Computed values

MnRuPtZn (space group No. 216) by r2SCAN -> Mn 3d electron count per atom (filled states) 5.5, barycentre of the filled part of the Mn 3d band referenced to the Fermi energy -2.86 eV, Ru 4d electron count per atom (filled states) 7.7, barycentre of the filled part of the Ru 4d band referenced to the Fermi energy -2.14 eV, Pt 5d electron count per atom (filled states) 9.1, barycentre of the filled part of the Pt 5d band referenced to the Fermi energy -3.80 eV
PdH2Br6 (space group C2/c) by r2SCAN+rVV10 -> valence-band separation E$_{v1}$ − E$_{v2}$ 0.00 eV
Tl4FeF6 (space group P4/mnc), 57Fe Mössbauer spectrum by r2SCAN -> iron isomer shift referenced to α-Fe foil 1.17 mm/s, ΔE$_{Q}$(Fe) 2.56 mm/s, EFG V$_{zz}$ (Fe) 15.4 ×10²¹ V/m², asymmetry parameter of the electric field gradient at Fe 0.00, spin magnetization integrated over the Fe atomic sphere 3.39 Bohr magnetons
MgPt$_{2}$In$_{3}$ (space group No. 26) by r2SCAN -> average QTAIM atomic volume of Mg 6.6 Å^3, average QTAIM atomic volume of Pt 27.1 Å^3, average QTAIM atomic volume of In 19.5 Å^3
HfRhIrIn (space group F-43m) by r2SCAN -> reflection dip wavelength λ$_{dip}$ 480 nm, reflectance at the dip minimum 37 %
Mn$_{3}$Cr$_{2}$Sb(PO$_{4}$)$_{6}$ (space group No. 1) by r2SCAN+U -> calculated E$_{g}$^dir 0.33 eV, calculated band gap including spin-orbit coupling 0.33 eV
HfPd$_{2}$Zn$_{3}$ (space group No. 191) by r2SCAN -> spectral reflectance R(λ) at 450 nm 50 %, spectral reflectance R(λ) at 550 nm 50 %, spectral reflectance R(λ) at 633 nm 55 %, spectral reflectance R(λ) at 650 nm 56 %
NaLiY$_{2}$Cl$_{8}$ (space group No. 65) by r2SCAN+rVV10 -> E_above_hull 30 meV atom⁻¹, cohesive energy 4.31 eV/atom, volumetric mass density 2.62 g/cm^3
MnFePd$_{4}$ (space group No. 65) by r2SCAN -> logarithmic derivative of the magnetic moment with respect to volume 0.40, bulk modulus under hydrostatic loading 162 GPa
ordered Zr$_{0.5}$Ti$_{0.5}$Rh (space group No. 123) by r2SCAN -> absolute value of the nuclear quadrupole coupling constant of titanium 5.85 MHz, highest pure quadrupole resonance frequency of titanium 1.25 MHz, EFG V$_{zz}$ (Rh) -4.11 ×10²¹ V/m², asymmetry parameter of the electric field gradient at Rh 0.00
Ba$_{3}$MoN$_{4}$ (space group No. 61) by r2SCAN -> effective electron mass in the a direction 0.70 m₀, m$_{e}$* along c 0.81 m₀, electron effective mass m$_{e}$* along the b direction 3.3 m₀
RbMn(PO4)2 (space group P-1) by HSE06 -> highest Mn on-site moment magnitude within atom-centered spheres 2.61 Bohr magnetons, highest O on-site moment magnitude within atom-centered spheres 0.27 Bohr magnetons
Ti$_{3}$InO (space group No. 221) by r2SCAN -> logarithmic derivative of the magnetic moment with respect to volume 1.91, bulk modulus under hydrostatic loading 138 GPa
Ag$_{4}$PuF$_{10}$ (space group No. 87) by HSE06 -> calculated E$_{g}$ 0.29 eV
VMnCoSi (space group No. 216) by r2SCAN -> net spin moment 0.25 Bohr magnetons per atom
Sc$_{5}$Pt$_{2}$Ga$_{5}$ (space group No. 12) by r2SCAN -> interband ε$_{2}$ at 0.5 eV 61, interband ε$_{2}$ at 0.75 eV 35, interband ε$_{2}$ at 1 eV 29, interband ε$_{2}$ at 1.25 eV 28, interband ε$_{2}$ at 1.5 eV 29, interband ε$_{2}$ at 2 eV 19
Sr$_{2}$CoAuN (space group No. 123) by r2SCAN -> net spin moment 0.00 Bohr magnetons per atom
LaY$_{3}$O$_{6}$ (space group No. 5) by r2SCAN -> conduction-band effective mass at 11° from the c axis 0.64 m₀, electron effective mass m$_{e}$* along the b direction 0.64 m₀, effective mass of electrons at an angle of 11° to the normal of the (100) plane 0.67 m₀
ZrP$_{2}$ (space group No. 129) by r2SCAN -> average QTAIM atomic volume of Zr 12.5 Å^3, average QTAIM atomic volume of P 19.1 Å^3
SrZnGa$_{2}$Al (space group No. 119) by r2SCAN -> reflection dip wavelength λ$_{dip}$ 440 nm, reflectance at the dip minimum 53 %
Mg3WPd12 (space group P4/mmm) by r2SCAN -> d$_{NN}$(Pd–Pd) 2.71 angstrom, nearest-neighbour W–Pd distance 2.71 angstrom, nearest-neighbour Mg–Pd distance 2.75 angstrom
LaMoMnSi$_{2}$ (space group No. 119) by r2SCAN -> La 5d electron count per atom (filled states) 2.3, barycentre of the filled part of the La 5d band referenced to the Fermi energy -2.67 eV, La 4f electron count per atom (filled states) 0.2, barycentre of the filled part of the La 4f band referenced to the Fermi energy -1.79 eV, Mo 4d electron count per atom (filled states) 5.5, barycentre of the filled part of the Mo 4d band referenced to the Fermi energy -2.12 eV
Rh4CuAl3 (space group Pmmm) by r2SCAN -> density of states at the Fermi energy 0.43 per eV per atom
C44H26 (space group P-1) by r2SCAN+rVV10 -> compression modulus 14 GPa